{"compound": "cubic GaP", "system": "P antisite on the Ga site (PGa), charge +1, spin 1/2, about C3v symmetry, nucleus: P with 3 Ga at 2.34 to 2.35 Å and 1 P at 2.57 Å, with the most spin", "method": "r²SCAN on HSE06 geometries", "remark": "the isotropic part lacks core polarization", "isotropic component of the phosphorus-31 hyperfine tensor [MHz]": 686, "³¹P anisotropic hyperfine coupling constant b (A∥ = a + 2b) [MHz]": 125}
{"compound": "zinc-blende InP", "space_group": "F-43m", "system": "P-Mg pair (PIn–MgIn), charge 0, spin 1/2, about C1 symmetry, nucleus: P with 3 In at 2.56 to 2.57 Å and 1 P at 2.64 Å, with the most spin", "method": "r²SCAN on HSE06 geometries", "remark": "the isotropic part lacks core polarization", "isotropic component of the phosphorus-31 hyperfine tensor [MHz]": 773, "³¹P anisotropic hyperfine coupling constant b (A∥ = a + 2b) [MHz]": 103}